Relaxed structures from a DFT study of interstitial O near the interface of amorphous HfO2 on amorphous In3GaZn2O8

They can include metastable forms and reference structures, such as a clean host or a free molecule. Learned potentials proposed many of the starting structures, and made any amorphous part.

A periodic cell (Ga10Hf40In30O161Zn20), relaxed in r2SCAN:
261
Lattice="11 0 0 0 11 0 0 0 26.6804" pbc="T T T"
O 4.245 5.817 0.296
In 1.727 9.269 0.262
O 5.051 0.039 0.573
O 3.497 8.302 0.748
Ga 0.823 4.089 0.757
O 10.498 5.396 0.921
In 9.616 1.844 0.955
Zn 5.035 1.893 1.143
O 0.457 7.755 1.11
O 6.992 5.344 1.401
Zn 6.924 7.447 1.435
O 7.404 9.654 1.466
O 8.875 7.357 1.579
In 9.612 9.4 1.801
O 0.57 2.62 1.921
O 0.691 10.197 1.912
In 1.851 0.956 2.041
O 1.94 5.054 1.992
In 4.84 9.538 2.018
In 3.65 6.525 2.137
Zn 7.209 0.424 2.266
In 8.868 5.273 2.335
Zn 5.939 4.129 2.417
Ga 0.73 6.449 2.422
O 9.221 0.411 2.481
O 3.547 2.163 2.458
O 6.432 2.284 2.518
O 9.129 3.208 2.754
O 5.387 7.625 2.75
O 3.11 10.418 2.98
Zn 3.025 3.816 3.312
O 2.106 7.339 3.317
O 4.609 5.027 3.438
O 5.781 10.734 3.555
O 10.493 5.918 3.67
In 1.512 9.245 3.72
Zn 4.234 0.873 3.868
O 10.247 9.085 3.892
Zn 7.747 2.441 3.979
In 10.982 3.39 3.986
O 0.688 1.266 4.248
O 7.87 5.617 4.232
In 9.931 0.128 4.519
In 5.766 6.577 4.662
In 9.226 7.37 4.676
O 1.842 3.956 4.792
O 7.272 8.102 4.846
O 7.996 0.694 4.947
In 6.633 9.945 5.329
O 3.484 1.359 5.514
O 9.765 3.636 5.629
O 7.025 3.094 5.682
O 3.829 6.911 5.655
O 1.835 9.299 5.765
Ga 8.062 4.646 5.857
In 1.526 1.147 6.232
In 2.596 5.271 6.227
O 4.73 9.71 6.318
O 6.303 5.515 6.365
O 10.65 0.034 6.509
Ga 3.346 8.464 6.517
O 9.877 7.939 6.552
Ga 4.242 0.405 6.92
Zn 5.476 3.581 6.875
In 7.608 1.426 6.966
Zn 0.307 9.161 6.98
O 7.456 10.348 7.204
O 5.551 1.565 7.419
O 8.812 5.309 7.434
O 3.811 4.239 7.502
O 0.985 5.532 7.456
In 10.56 3.968 7.662
O 2.709 0.282 7.9
O 0.839 2.252 7.911
Ga 9.12 7.047 7.934
O 9.066 2.318 8.073
Zn 6.332 6.053 8.182
O 2.828 8.078 8.243
In 10.293 0.568 8.555
O 7.511 7.545 8.737
O 6.319 4.07 8.794
O 0.477 9.755 8.848
Zn 1.455 6.712 8.962
In 7.009 9.658 9.09
O 10.392 7.011 9.274
Zn 5.409 1.297 9.434
Zn 2.111 1.919 9.351
In 2.623 9.77 9.519
In 4.298 4.444 9.563
O 4.971 10.364 9.578
O 7.279 1.19 9.698
O 9.033 10.015 9.714
In 7.999 3.338 9.752
O 10.02 4.222 9.786
O 5.254 6.415 9.835
O 3.971 2.422 9.878
O 2.628 5.628 10.21
Ga 10.486 8.784 10.234
O 10.412 1.19 10.507
O 2.3 0.431 10.734
O 1.33 8.016 10.67
Ga 9.767 5.886 10.757
In 6.983 7.047 11.013
In 3.734 7.167 11.125
O 1.632 2.937 11.16
O 7.974 5.233 11.161
O 6.652 9.088 11.173
In 8.518 0.54 11.251
O 9.131 7.635 11.317
In 10.588 3.011 11.601
O 3.547 9.142 11.567
Ga 5.147 10.11 11.562
Zn 0.744 0.36 11.828
O 8.476 2.667 11.765
In 3.546 1.901 11.924
O 10.77 9.671 12.036
O 4.054 4.062 12.07
In 2.015 4.759 12.079
O 10.851 5.226 12.139
O 5.426 0.875 12.223
O 5.386 6.759 12.556
In 1.313 8.329 12.746
Zn 8.005 4.178 12.895
O 10.797 1.462 13.139
O 2.583 6.569 13.111
In 9.104 8.774 13.085
O 8.075 10.693 13.06
Ga 4.954 5.095 13.265
O 2.608 0.995 13.57
O 5.206 9.842 13.678
O 6.371 4.1 13.824
O 10.684 7.485 13.833
O 1.179 3.874 13.9
Zn 5.842 8.03 14.025
O 7.701 7.7 14.086
Hf 6.348 0.417 14.222
Hf 10.935 5.556 14.31
Zn 3.363 10.357 14.31
O 9.184 4.527 14.383
O 2.25 8.768 14.571
Zn 9.762 0.657 14.66
Hf 1.153 1.996 14.689
O 4.286 5.295 14.995
O 5.198 1.931 15.095
Hf 3.09 7.005 15.306
O 8.057 0.461 15.409
O 0.467 10.9 15.364
Zn 8.264 6.728 15.588
O 10.4 2.377 15.654
O 1.448 5.875 15.707
O 4.867 7.971 15.716
Hf 5.779 3.913 15.789
O 2.419 2.357 16.227
O 9.974 5.936 16.197
O 5.843 10.753 16.187
O 3.104 10.673 16.281
O 7.461 2.839 16.402
Hf 9.267 3.84 16.408
O 6.902 5.483 16.39
Hf 1.342 9.714 16.701
Hf 4.313 1.162 16.822
O 2.341 7.827 17.11
O 7.632 7.968 17.076
Hf 5.798 8.945 17.229
Hf 7.797 0.948 17.328
O 4.536 3.431 17.335
O 10.747 8.292 17.393
Hf 0.626 6.4 17.539
O 0.178 4.091 17.564
O 9.489 10.71 17.683
Hf 2.118 3.335 17.92
O 9.253 2.11 18.239
O 8.678 4.692 18.187
O 5.944 1.343 18.314
Hf 7.109 6.021 18.35
Hf 9.038 8.833 18.366
O 2.183 5.324 18.503
O 5.333 7.41 18.501
O 7.228 10.085 18.546
O 1.281 10.648 18.508
O 3.359 1.742 18.593
O 4.531 9.937 18.579
O 0.932 2.158 19.138
Hf 10.504 0.589 19.236
O 6.019 4.764 19.279
Hf 5.144 3.031 19.401
Hf 10.084 3.702 19.406
O 10.77 5.901 19.491
O 8.389 7.188 19.493
Hf 3.781 8.208 19.59
O 1.685 7.736 19.842
O 10.034 9.476 20.037
Hf 2.493 0.721 20.113
Hf 5.953 10.847 20.051
O 3.304 4.065 20.151
O 6.727 2.448 20.548
Hf 1.684 5.696 20.529
O 9.823 1.966 20.691
O 8.71 4.521 20.704
O 4.489 1.139 20.756
O 2.766 9.801 20.832
O 3.823 6.706 20.919
O 0.636 0.216 21.024
O 0.454 4.017 21.038
O 5.144 9.162 20.98
Hf 9.37 6.346 21.114
O 4.264 3.833 21.248
Hf 0.769 9.081 21.191
O 7.388 10.72 21.39
O 2.304 1.971 21.771
O 0.152 7.002 21.892
Hf 7.467 3.525 21.97
Hf 0.301 2.184 22.08
O 8.084 7.619 22.066
O 6.361 5.223 22.405
O 2.238 5.548 22.481
Hf 4.369 5.71 22.624
Hf 8.299 9.535 22.609
Hf 4.131 2.12 22.732
Hf 3.936 9.207 22.655
O 10.3 9.409 22.804
O 2.021 8.552 22.851
O 8.877 5.39 23.07
O 4.222 0.076 23.183
O 8.9 2.645 23.248
O 6.193 2.362 23.263
O 5.009 7.566 23.384
O 0.637 0.685 23.747
O 4.081 3.986 23.686
Hf 1.323 6.832 23.72
O 0.428 3.261 23.831
Hf 7.307 6.63 23.792
O 8.666 10.939 24.231
O 7.45 8.67 24.258
Hf 9.719 4.221 24.541
Hf 7.552 1.698 24.644
O 3.225 1.836 24.637
O 3.002 6.29 24.739
Hf 10.548 10.251 24.692
O 10.987 5.896 24.928
O 3.703 9.242 24.921
O 6.153 0.178 24.95
O 5.745 5.793 24.964
O 0.609 8.484 25.237
Hf 1.164 1.907 25.29
Hf 4.141 0.137 25.352
O 8.043 3.495 25.481
O 8.44 6.235 25.488
Hf 3.869 4.313 25.636
Hf 4.505 7.437 25.643
Hf 7.354 9.898 26.053
O 10.855 0.573 26.214
O 10.588 3.134 26.208
O 9.345 9.165 26.246
O 2.152 3.552 26.281
Zn 6.801 4.721 26.272
Hf 10.072 7.116 26.355
O 5.29 3.212 26.465
O 6.125 8.276 26.48
O 2.384 0.332 26.571
O 7.955 0.957 26.625

A periodic cell (Ga10Hf40In30O161Zn20), relaxed in r2SCAN:
261
Lattice="11 0 0 0 11 0 0 0 26.6804" pbc="T T T"
O 4.393 5.788 0.316
In 1.756 9.291 0.28
O 5.113 0.048 0.501
O 3.503 8.294 0.717
Ga 0.841 4.112 0.764
In 9.642 1.855 0.956
O 10.54 5.434 0.962
Zn 5.107 1.903 1.094
O 0.434 7.821 1.163
O 7.037 5.304 1.407
Zn 6.918 7.382 1.411
O 7.433 9.717 1.492
O 8.863 7.374 1.599
In 9.625 9.419 1.803
O 0.608 2.636 1.928
In 4.901 9.531 1.941
O 0.71 10.255 1.901
In 1.911 0.986 1.96
O 1.973 5.083 1.984
In 3.678 6.537 2.099
Zn 7.24 0.437 2.365
O 3.599 2.182 2.423
Zn 5.951 4.139 2.446
In 8.9 5.285 2.353
Ga 0.755 6.474 2.437
O 9.252 0.438 2.486
O 6.462 2.294 2.513
O 9.165 3.22 2.765
O 5.41 7.628 2.752
O 3.145 10.428 2.903
Zn 3.045 3.826 3.288
O 2.145 7.37 3.303
O 4.622 5.041 3.45
O 5.778 10.718 3.56
O 10.52 5.946 3.691
In 1.548 9.28 3.694
Zn 4.235 0.868 3.837
O 10.271 9.106 3.891
Zn 7.781 2.473 3.983
In 0.007 3.385 3.997
O 7.887 5.623 4.239
O 0.691 1.285 4.279
In 9.948 0.138 4.526
In 5.769 6.586 4.659
In 9.242 7.391 4.673
O 1.868 3.966 4.777
O 8.001 0.697 4.935
O 7.284 8.099 4.878
In 6.631 9.942 5.332
O 3.488 1.34 5.493
O 9.775 3.642 5.637
O 7.037 3.1 5.683
O 3.836 6.91 5.673
O 1.847 9.315 5.753
Ga 8.072 4.658 5.861
In 1.532 1.146 6.241
In 2.602 5.27 6.223
O 4.739 9.703 6.338
O 6.305 5.515 6.364
O 10.651 0.027 6.525
Ga 3.345 8.465 6.518
O 9.891 7.934 6.561
Ga 4.247 0.407 6.905
Zn 5.483 3.586 6.87
In 7.612 1.429 6.955
Zn 0.32 9.159 6.977
O 7.462 10.354 7.208
O 5.554 1.566 7.419
O 3.811 4.229 7.501
O 8.81 5.306 7.45
O 0.995 5.519 7.465
In 10.56 3.964 7.668
O 2.72 0.288 7.898
O 0.837 2.247 7.923
Ga 9.123 7.047 7.938
O 9.061 2.312 8.085
Zn 6.333 6.056 8.177
O 2.816 8.076 8.247
In 10.289 0.556 8.561
O 7.512 7.546 8.743
O 6.318 4.068 8.799
O 0.482 9.742 8.861
Zn 1.448 6.703 8.969
In 7.011 9.663 9.094
O 10.389 7.001 9.284
Zn 5.402 1.29 9.43
Zn 2.112 1.918 9.355
In 2.626 9.774 9.51
In 4.297 4.437 9.557
O 4.959 10.355 9.586
O 7.271 1.174 9.712
O 9.037 10.005 9.732
In 7.994 3.332 9.755
O 10.022 4.218 9.797
O 5.248 6.412 9.826
O 3.968 2.419 9.888
O 2.627 5.614 10.225
Ga 10.492 8.771 10.248
O 10.411 1.179 10.512
O 2.296 0.428 10.73
O 1.318 7.98 10.698
Ga 9.773 5.88 10.775
In 6.982 7.041 11.005
In 3.727 7.164 11.109
O 1.628 2.926 11.188
O 7.975 5.231 11.168
O 6.641 9.077 11.173
In 8.516 0.536 11.262
O 9.136 7.629 11.331
In 10.58 3.006 11.592
O 3.522 9.13 11.574
Ga 5.131 10.093 11.561
Zn 0.744 0.346 11.83
O 8.47 2.666 11.771
In 3.538 1.886 11.933
O 4.037 4.043 12.092
In 2.007 4.756 12.097
O 10.781 9.655 12.063
O 5.414 0.86 12.227
O 10.847 5.216 12.17
O 5.366 6.741 12.545
In 1.308 8.303 12.777
Zn 8.017 4.184 12.905
O 10.766 1.447 13.134
In 9.105 8.762 13.098
O 8.071 10.681 13.07
O 2.552 6.553 13.181
Ga 4.957 5.078 13.265
O 2.575 0.939 13.558
O 5.175 9.81 13.65
O 6.375 4.09 13.822
O 1.187 3.875 13.93
O 10.679 7.471 13.876
Zn 5.834 8.009 14.011
O 7.693 7.687 14.085
Hf 6.324 0.387 14.211
Zn 3.346 10.307 14.315
O 9.185 4.548 14.404
Hf 10.951 5.551 14.369
Zn 9.726 0.653 14.668
Hf 1.124 1.983 14.654
O 2.2 8.726 14.662
O 4.282 5.273 14.999
O 5.186 1.919 15.062
O 8.023 0.449 15.421
Hf 3.095 6.954 15.353
O 0.414 10.863 15.375
O 10.393 2.381 15.643
Zn 8.28 6.714 15.581
O 4.854 7.942 15.697
Hf 5.778 3.895 15.791
O 1.464 5.833 15.827
O 5.778 10.701 16.13
O 2.397 2.315 16.185
O 9.981 5.931 16.244
O 3.059 10.654 16.277
O 7.436 2.816 16.409
Hf 9.238 3.83 16.422
O 6.921 5.46 16.367
Hf 1.32 9.675 16.663
Hf 4.262 1.176 16.764
O 7.615 7.948 17.064
Hf 5.771 8.925 17.215
Hf 7.755 0.93 17.332
O 4.521 3.383 17.303
O 2.418 7.766 17.251
O 10.76 8.248 17.428
O 0.117 4.092 17.58
Hf 0.635 6.373 17.656
O 9.435 10.668 17.677
Hf 1.998 3.284 17.874
O 5.84 1.245 18.215
O 9.243 2.09 18.18
O 8.634 4.663 18.204
Hf 7.066 6.007 18.332
Hf 9.007 8.787 18.371
O 5.307 7.352 18.454
O 7.182 10.045 18.546
O 1.255 10.638 18.479
O 3.303 1.792 18.594
O 4.466 9.857 18.553
O 2.168 5.121 18.735
O 0.86 2.13 19.118
Hf 10.444 0.56 19.216
O 5.999 4.657 19.159
Hf 5.163 2.892 19.38
Hf 9.992 3.676 19.427
O 10.695 5.836 19.531
O 8.337 7.163 19.504
Hf 3.663 8.104 19.474
O 1.579 7.651 19.831
Hf 2.412 0.643 20.025
O 9.999 9.484 20.025
Hf 5.883 10.76 20.037
O 6.842 2.165 20.289
O 9.684 1.897 20.633
O 3.733 6.419 20.638
O 4.419 1.078 20.703
O 8.614 4.479 20.747
Hf 1.548 5.671 20.681
O 2.68 9.737 20.757
O 5.037 9.05 20.932
O 0.595 0.224 21.033
O 0.289 3.968 21.132
O 2.866 3.18 21.2
Hf 9.312 6.31 21.165
Hf 0.696 9.051 21.211
O 5.116 3.708 21.342
O 7.257 10.633 21.433
O 2.109 2.014 21.678
Hf 7.207 3.426 21.774
O 0.133 6.981 21.89
O 8.101 7.658 22.088
Hf 10.969 2.158 22.16
Hf 4.522 5.601 22.312
O 6.556 5.378 22.419
Hf 4.165 2.25 22.632
O 2.31 5.694 22.56
Hf 3.877 9.23 22.626
Hf 8.244 9.546 22.667
O 10.27 9.412 22.821
O 1.96 8.618 22.865
O 4.157 0.134 23.11
O 8.943 2.656 23.15
O 9.035 5.514 23.114
O 6.2 2.308 23.241
O 4.758 7.452 23.284
O 4.084 4.123 23.639
O 0.58 0.732 23.714
O 0.427 3.302 23.839
Hf 7.4 6.633 23.836
Hf 1.369 6.892 23.835
O 8.679 10.961 24.221
O 7.341 8.685 24.286
Hf 9.737 4.275 24.54
Hf 7.592 1.719 24.611
O 3.218 1.929 24.562
Hf 10.544 10.268 24.711
O 6.173 0.218 24.901
O 3.793 9.284 24.867
O 0.005 5.93 24.98
O 5.819 5.885 24.977
O 2.84 6.351 25.066
Hf 4.161 0.21 25.259
Hf 1.18 1.957 25.256
O 0.617 8.533 25.274
O 8.031 3.54 25.394
O 8.483 6.229 25.547
Hf 3.852 4.362 25.613
Hf 4.526 7.437 25.578
Hf 7.303 9.952 26.1
O 10.883 0.607 26.203
O 10.593 3.171 26.223
O 9.313 9.188 26.232
O 2.169 3.555 26.294
Zn 6.767 4.701 26.277
O 5.286 3.202 26.379
Hf 10.085 7.144 26.393
O 2.422 0.354 26.508
O 7.977 1.006 26.588
O 6.07 8.339 26.579

A periodic cell (Ga10Hf40In30O161Zn20, charge -2), relaxed in r2SCAN:
261
Lattice="11 0 0 0 11 0 0 0 26.6804" pbc="T T T"
O 7.967 0.92 0.041
In 1.82 9.237 0.19
O 4.306 5.759 0.345
O 5.043 0.079 0.62
Ga 0.907 4.107 0.723
In 9.669 1.89 0.926
O 10.562 5.408 0.941
O 3.549 8.287 0.852
Zn 5.022 1.965 1.09
O 0.532 7.737 1.071
O 7.018 5.353 1.451
Zn 6.97 7.451 1.478
O 7.436 9.626 1.514
O 8.93 7.363 1.635
In 9.669 9.425 1.801
O 0.625 2.633 1.91
O 0.756 10.175 1.884
In 1.899 0.948 1.978
O 1.98 5.044 2.012
In 4.892 9.548 2.034
Zn 7.232 0.478 2.104
In 3.684 6.518 2.151
In 8.91 5.275 2.325
O 3.57 2.184 2.45
Ga 0.757 6.445 2.399
O 9.267 0.441 2.47
O 6.435 2.316 2.494
Zn 5.946 4.158 2.458
O 9.159 3.214 2.756
O 5.426 7.628 2.805
O 3.15 10.442 3.003
Zn 3.031 3.819 3.312
O 2.121 7.31 3.353
O 4.619 5.029 3.499
O 5.831 10.779 3.544
O 10.536 5.907 3.677
In 1.563 9.239 3.686
Zn 4.273 0.906 3.842
Zn 7.756 2.41 3.938
O 10.293 9.102 3.895
In 0.007 3.409 3.966
O 7.906 5.632 4.237
O 0.704 1.3 4.256
In 9.965 0.148 4.493
In 9.259 7.381 4.639
In 5.794 6.588 4.677
O 1.861 3.94 4.816
O 7.308 8.101 4.914
O 8.035 0.705 4.951
In 6.66 9.963 5.294
O 3.512 1.376 5.501
O 9.792 3.646 5.631
O 7.038 3.097 5.651
O 3.857 6.92 5.689
Ga 8.089 4.642 5.837
O 1.855 9.308 5.751
In 1.544 1.185 6.213
In 2.606 5.288 6.211
O 4.753 9.72 6.316
O 6.312 5.499 6.366
O 10.668 0.049 6.501
O 9.903 7.934 6.536
Ga 3.358 8.482 6.512
Zn 5.484 3.591 6.847
Ga 4.258 0.415 6.899
In 7.617 1.437 6.937
Zn 0.318 9.177 6.949
O 7.456 10.364 7.193
O 5.562 1.581 7.415
O 8.808 5.312 7.432
O 3.813 4.237 7.489
O 0.996 5.537 7.454
In 10.563 3.979 7.655
O 2.724 0.302 7.887
O 0.839 2.262 7.907
Ga 9.109 7.06 7.903
O 9.061 2.321 8.069
Zn 6.339 6.048 8.176
O 2.83 8.091 8.241
In 10.295 0.574 8.539
O 7.501 7.555 8.718
O 6.313 4.067 8.795
O 0.476 9.759 8.835
Zn 1.445 6.725 8.951
In 7.001 9.669 9.072
Zn 2.106 1.926 9.344
O 10.366 7.015 9.26
Zn 5.407 1.31 9.422
In 4.29 4.445 9.545
In 2.626 9.786 9.499
O 4.973 10.38 9.567
O 7.273 1.187 9.71
In 7.994 3.327 9.743
O 9.026 10.018 9.699
O 10.005 4.22 9.779
O 5.245 6.417 9.825
O 3.963 2.426 9.878
O 2.617 5.622 10.193
Ga 10.469 8.787 10.211
O 10.397 1.196 10.496
O 2.281 0.437 10.728
Ga 9.737 5.886 10.734
O 1.3 8.005 10.652
In 6.959 7.053 11.011
O 1.612 2.94 11.14
In 3.712 7.162 11.113
O 7.947 5.231 11.152
O 6.653 9.103 11.164
In 8.514 0.53 11.256
O 9.099 7.631 11.306
O 3.538 9.144 11.505
In 10.571 3.01 11.613
Ga 5.138 10.113 11.559
Zn 0.724 0.355 11.821
O 8.459 2.665 11.76
In 3.523 1.905 11.923
O 10.733 9.67 12.012
O 4.034 4.061 12.068
In 1.994 4.753 12.069
O 10.829 5.237 12.112
O 5.401 0.886 12.228
O 5.359 6.767 12.55
In 1.263 8.311 12.717
Zn 7.952 4.164 12.887
O 10.764 1.45 13.126
O 2.557 6.562 13.07
In 9.063 8.765 13.078
O 8.074 10.705 13.085
Ga 4.917 5.106 13.269
O 2.576 1.006 13.567
O 5.172 9.835 13.633
O 6.336 4.128 13.842
O 10.636 7.481 13.809
O 1.114 3.844 13.865
Zn 5.787 8.03 14.05
O 7.651 7.702 14.089
Hf 6.292 0.422 14.246
Hf 10.867 5.537 14.271
Zn 3.335 10.362 14.303
O 9.154 4.471 14.36
O 2.241 8.773 14.485
Zn 9.691 0.648 14.635
Hf 1.104 1.976 14.708
O 4.226 5.303 14.983
O 5.15 1.947 15.116
Hf 3.016 7.017 15.283
O 0.401 10.886 15.324
O 7.992 0.476 15.437
O 10.346 2.355 15.644
O 1.368 5.862 15.639
Zn 8.171 6.761 15.634
O 4.798 7.967 15.733
Hf 5.725 3.942 15.818
O 5.723 10.709 16.116
O 2.367 2.386 16.245
O 9.883 5.935 16.156
O 3.016 10.693 16.255
O 7.425 2.874 16.398
Hf 9.242 3.841 16.42
O 6.803 5.523 16.441
Hf 1.262 9.727 16.709
Hf 4.235 1.173 16.819
O 2.187 7.848 16.998
O 7.587 7.995 17.102
Hf 5.744 8.968 17.244
Hf 7.784 1 17.353
O 4.483 3.53 17.363
O 10.659 8.307 17.394
O 0.101 4.098 17.548
Hf 0.52 6.396 17.479
O 9.474 10.736 17.709
Hf 2.08 3.409 17.936
O 5.87 1.372 18.191
O 9.241 2.143 18.227
O 8.601 4.696 18.197
O 2.071 5.404 18.377
Hf 7.05 6.03 18.415
Hf 8.994 8.857 18.417
O 5.311 7.418 18.541
O 4.496 9.972 18.547
O 7.206 10.142 18.519
O 1.272 10.681 18.484
O 3.345 1.844 18.628
O 0.912 2.197 19.136
Hf 10.509 0.602 19.256
Hf 5.116 2.981 19.428
Hf 9.994 3.714 19.443
O 6.022 4.75 19.433
O 10.681 5.899 19.467
O 8.33 7.196 19.516
Hf 3.873 8.32 19.708
O 1.827 7.689 19.916
O 10.082 9.471 20.029
Hf 6.11 0.003 20.101
Hf 2.506 0.705 20.108
O 6.878 2.13 20.309
O 3.291 4.453 20.282
Hf 1.561 5.649 20.478
O 4.474 1.084 20.722
O 9.835 1.955 20.703
O 8.632 4.484 20.779
O 2.775 9.82 20.815
O 0.663 0.221 21.022
O 0.393 4.025 21.049
O 5.252 9.388 21.006
Hf 9.298 6.347 21.199
Hf 0.827 9.054 21.223
O 4.168 7.188 21.313
O 7.546 10.763 21.421
O 5.136 3.37 21.459
O 2.344 2.008 21.732
Hf 7.233 3.403 21.872
Hf 4.331 5.215 21.905
O 0.115 7.032 21.864
Hf 0.344 2.175 22.067
O 8.014 7.669 22.056
O 6.396 5.287 22.42
O 2.315 5.713 22.38
Hf 4.191 2.007 22.733
Hf 4.093 9.02 22.688
Hf 8.367 9.533 22.651
O 10.353 9.447 22.809
O 2.074 8.567 22.867
O 8.929 5.534 23.123
O 4.275 10.965 23.215
O 8.751 2.758 23.258
O 6.198 2.226 23.377
O 3.952 4.014 23.532
O 0.686 0.705 23.739
Hf 1.398 6.852 23.739
O 5.304 7.809 23.728
O 0.392 3.262 23.799
Hf 7.22 6.647 23.83
O 8.727 10.994 24.266
O 7.724 8.634 24.371
Hf 9.679 4.258 24.525
O 3.274 1.813 24.634
Hf 7.578 1.698 24.719
Hf 10.595 10.282 24.708
O 0.006 5.91 24.915
O 2.93 6.339 24.904
O 6.206 0.09 25.009
O 5.76 5.721 25.039
O 3.578 9.227 25.094
O 0.611 8.495 25.214
Hf 1.216 1.954 25.27
Hf 4.176 0.108 25.357
Hf 3.962 4.36 25.508
O 8.149 3.432 25.642
O 8.452 6.157 25.564
Hf 4.528 7.417 25.684
Hf 7.416 9.841 26.079
O 10.887 0.635 26.202
O 10.675 3.183 26.199
O 2.241 3.592 26.237
O 5.348 3.161 26.333
Zn 6.866 4.71 26.316
Hf 10.106 7.108 26.337
O 9.435 9.2 26.321
O 6.162 8.266 26.529
O 2.4 0.362 26.572
